{"formula": "conversion of MoCl₅(g) + 5 SiH(CH₃)₃(g) into elemental Mo(s) + 5 SiCl(CH₃)₃(g) + 5/2 H₂(g)", "xc": "CCSD(T) with measured sublimation enthalpies", "298 K reaction enthalpy [eV]": -6.18}